Computed values

According to AM05, a neutral magnesium-site vacancy in BaMgZn2Al2 (P-3m1, trigonal) (relative to the pure elements, supercell of 24 atoms) (remark: doubtful: it includes the strain energy of another functional's geometry) has an energy of formation of 1.23 eV.
According to DFT (PBEsol), a neutral indium self-interstitial in In5NP2As2 (Cm, monoclinic) (relative to the pure elements, supercell of 30 atoms) has an energy of formation of 2.03 eV.
According to r2SCAN meta-GGA, a neutral oxygen-site vacancy (4-fold site) in MgIn2VO6 (R3, rhombohedral) (relative to the pure elements, supercell of 40 atoms) (remark: doubtful: the cells may differ in a second way, such as a distortion that only some of them made, so their differences needn't come from the stated change) has an energy of formation of 3.71 eV.
At the r²SCAN+SOC level, a neutral lanthanum-site vacancy in LaRh2B2N (I4/mmm, tetragonal) (relative to the pure elements, supercell of 30 atoms) (remark: doubtful: it includes the strain energy of another functional's geometry) shows an energy of formation of 4.63 eV.